the gas-phase dissociative electron attachment e⁻ + In(NMe2)2 → In(NMe2)⁻ + NMe2 | CCSD(T)//ωB97X-D3(BJ) (remark: not checked against measurements) | thermodynamic threshold (T = 0 K) 0.51 eV
the gas-phase dissociative ionization e⁻ + SiMe3(dmp) → SiMe2(dmp) + CH3⁺ + 2 e⁻, dmp: 3-dimethylaminopropyl | ωB97M-V//ωB97X-D3(BJ) (remark: not checked against measurements) | thermodynamic threshold (T = 0 K) 13.72 eV
H⁻ formation from gaseous SiHF2I by electron-induced ion-pair dissociation, leaving SiF2I⁺ | ωB97M-V//ωB97X-D3(BJ) (remark: not checked against measurements) | thermodynamic threshold (T = 0 K) 11.26 eV
electron-induced loss of a singly charged oxygen cation from gas-phase RhOCl leaving neutral RhCl and 2 free electrons | ωB97M-V//ωB97X-D3(BJ) (remark: not checked against measurements) | thermodynamic threshold (T = 0 K) 17.32 eV
gas-phase ion-pair formation e⁻ + MgEt(NH2) → Mg(NH2)⁻ + C2H5⁺ + e⁻ | CCSD(T)//ωB97X-D3(BJ) (remark: not checked against measurements) | thermodynamic threshold (T = 0 K) 9.45 eV
gas-phase dissociative ionization e⁻ + GaMe(dmae) → Ga(dmae) + CH3⁺ + 2 e⁻, dmae: 2-dimethylaminoethoxo | ωB97M-V//ωB97X-D3(BJ) (remark: not checked against measurements) | thermodynamic threshold (T = 0 K) 10.77 eV
dissociative attachment process e + WSCl2 → Cl + WSCl⁻ in the gas phase | r2SCAN-D4//ωB97X-D3(BJ) (remark: not checked against measurements; a ground state's spin is unsure) | thermodynamic threshold (T = 0 K) 2.95 eV
e + TaH2F → H + TaHF+ + 2e (dissociative ionization, gas phase) | ωB97M-V//ωB97X-D3(BJ) (remark: not checked against measurements) | thermodynamic threshold (T = 0 K) 10.87 eV
electron-induced loss of a singly charged hydrogen cation from gas-phase CH3Cl leaving neutral CH2Cl and 2 free electrons | PBE0-D3(BJ)//ωB97X-D3(BJ) | thermodynamic threshold (T = 0 K) 17.68 eV
electron-induced loss of a singly charged chlorine cation from gas-phase GeOCl leaving neutral GeO and 2 free electrons | PBE0-D3(BJ)//ωB97X-D3(BJ) (remark: not checked against measurements) | thermodynamic threshold (T = 0 K) 14.59 eV
gas-phase ion-pair formation e⁻ + AlHPh → AlH⁺ + Ph⁻ + e⁻ | r2SCAN-D4//ωB97X-D3(BJ) (remark: not checked against measurements) | thermodynamic threshold (T = 0 K) 9.67 eV
gas-phase dissociative electron attachment e⁻ + InH2(SiMe3) → InH2⁻ + SiMe3 | B2GP-PLYP-D3(BJ)//ωB97X-D3(BJ) (remark: not checked against measurements) | thermodynamic threshold (T = 0 K) 1.39 eV
the gas-phase dissociative electron attachment e⁻ + Co(NH2)(chd) → Co(NH2)⁻ + chd, chd: 1,3-cyclohexadiene | B2GP-PLYP-D3(BJ)//ωB97X-D3(BJ) (remark: not checked against measurements; a ground state's spin is unsure; spin-contaminated) | thermodynamic threshold (T = 0 K) 0.75 eV
gas-phase ion-pair formation e⁻ + W(CO)4(NCMe) → W(CO)4⁻ + MeCN⁺ + e⁻, NCMe: acetonitrile | PBE0-D3(BJ)//ωB97X-D3(BJ) (remark: not checked against measurements) | thermodynamic threshold (T = 0 K) 11.41 eV
gas-phase dissociative ionization e⁻ + HfCl3(dmp) → HfCl2(dmp) + Cl⁺ + 2 e⁻, dmp: 3-dimethylaminopropyl | PBE0-D3(BJ)//ωB97X-D3(BJ) (remark: not checked against measurements) | thermodynamic threshold (T = 0 K) 18.27 eV
gas-phase dissociative electron attachment e⁻ + GeH2(iPr) → GeH2 + iPr⁻ | r2SCAN-D4//ωB97X-D3(BJ) (remark: not checked against measurements) | thermodynamic threshold (T = 0 K) 2.28 eV
Cl⁻ formation from gaseous ZnCl(NiPr2) by electron-induced ion-pair dissociation, leaving Zn(NiPr2)⁺ | PBE0-D3(BJ)//ωB97X-D3(BJ) (remark: not checked against measurements; a ground state's spin is unsure) | thermodynamic threshold (T = 0 K) 7.92 eV
electron-induced heterolysis Fe(CO)2(NO) → Fe(CO)2⁺ + NO⁻ in the gas phase | ωB97M-V//ωB97X-D3(BJ) (remark: not checked against measurements; spin-contaminated) | thermodynamic threshold (T = 0 K) 8.11 eV
the gas-phase dissociative electron attachment e⁻ + Zn(GeH3)Cl → Zn(GeH3)⁻ + Cl | CCSD(T)//ωB97X-D3(BJ) (remark: not checked against measurements) | thermodynamic threshold (T = 0 K) 3.08 eV
dissociative attachment process e + SiCl(NCO) → Cl⁻ + Si(NCO) in the gas phase | PBE0-D3(BJ)//ωB97X-D3(BJ) (remark: not checked against measurements) | thermodynamic threshold (T = 0 K) 0.86 eV
the gas-phase dissociative ionization e⁻ + SnMe3(vinyl) → SnMe2(vinyl)⁺ + CH3 + 2 e⁻ | CCSD(T)//ωB97X-D3(BJ) (remark: not checked against measurements) | thermodynamic threshold (T = 0 K) 9.30 eV
the gas-phase dissociative electron attachment e⁻ + MoH(CO)5 → Mo(CO)5 + H⁻ | PBE0-D3(BJ)//ωB97X-D3(BJ) (remark: not checked against measurements) | thermodynamic threshold (T = 0 K) 0.91 eV
NCO⁻ + GeH3 fragmentation channel in DEA to gaseous GeH3(NCO) | r2SCAN-D4//ωB97X-D3(BJ) (remark: not checked against measurements) | thermodynamic threshold (T = 0 K) 0.64 eV
the gas-phase dissociative ionization e⁻ + GaMe2Ph → GaMePh⁺ + CH3 + 2 e⁻ | r2SCAN-D4//ωB97X-D3(BJ) (remark: not checked against measurements) | thermodynamic threshold (T = 0 K) 8.91 eV